First-principles data

In-Ga-Zn oxide (amorphous, 1:2:1 metal atomic ratio), In atom (with a share of the trapped electrons; neighbours O at 2.07, 2.16 and 2.23 Å; nearest metal Ga at 2.64 Å; 1.25 Å from the defect) at an O vacancy (charge 0; the missing O was bonded to 1 In, 1 Ga and 1 Zn; nearest metals In at 1.3 Å, Ga at 1.7 Å, Zn at 3.2 Å, In at 3.4 Å and Zn at 3.5 Å) / HSE06 on r2SCAN geometries (remark: such values missed their lab check, which had only other elements; a learned potential made the glass; includes a lasting rearrangement of the glass) / ¹¹⁵In C_Q -417 MHz / quadrupolar asymmetry parameter η_Q 0.74
protolytic elimination of H2 from IrH(PF3)4 + HCl to form IrCl(PF3)4 in the gas phase / transition-state theory with Eckart tunneling on r2SCAN-D4//ωB97X-D3(BJ) (remark: the same calculation in ωB97M-V missed its lab check on rates; a lower saddle may exist) / log10 rate constant (cm3 molecule-1 s-1, 100 °C, high-P limit) -37.5 / log10 rate constant (cm3 molecule-1 s-1, 200 °C, high-P limit) -32.3 / log10 rate constant (cm3 molecule-1 s-1, 300 °C, high-P limit) -28.9 / log10 rate constant (cm3 molecule-1 s-1, 400 °C, high-P limit) -26.5